Simulation summary

| Crystal | Space group | Functional | Calculated band gap [eV] |
|---|---|---|---|
| Ni$_3$CoSe$_2$S$_2$ | Cmm2 | r2SCAN | 0.00 |
| RbNaO | P4/nmm | HSE06 | 3.68 |
| Li4FeAlO6 | C2 | HSE06 | 2.84 |
| Rb$_2$Sc$_2$NpTe$_6$ | C2/m | HSE06 | 1.40 |
| Ba$_8$Si | I4/mmm | r2SCAN | 0.00 |
| YWN$_3$ | C2/c | GW (G0W0@r²SCAN) | 3.51 |
| Rb$_2$Mg(H$_2$P$_2$O$_7$)$_2$·2H$_2$O | P-1 | HSE06 | 7.29 |
| Cs$_2$RbIrCl$_6$ | Fm-3m | HSE06 | 3.65 |
| C$_{14}$H$_{20}$MnN$_2$O$_{10}$ | P-1 | HSE06 | 3.74 |
| C$_{11}$H$_{18}$O$_3$ | P2$_1$ | HSE06 | 5.73 |
| TaRuOsAl | F-43m | HSE06 | 0.37 |
| NaRuO3 | R-3 | HSE06 | 2.28 |